DFT results

| compound | system | functional | remark | initial-state ΔBE(O 1s) vs. the O mean in the defect-free film [eV] | O 1s binding energy shift in the initial-state approximation, relative to the same atom without the defect [eV] |
|---|---|---|---|---|---|
| amorphous InGaZnO4 | O atom (bonded to 1 Ga and 2 Zn; 3.26 Å from the defect) at an O vacancy holding one H (charge +1; as H on metal; the missing O was bonded to 2 Ga and 2 Zn; nearest metals Zn at 1.7 Å, Ga at 1.7 Å, Ga at 2.3 Å, Zn at 2.6 Å and Zn at 3.6 Å) | r2SCAN | not checked against measurements; a learned potential made the glass; without the cell's charged background, about 0.2 eV higher per unit of positive charge; with the core hole its sign may differ | 0.08 | -0.06 |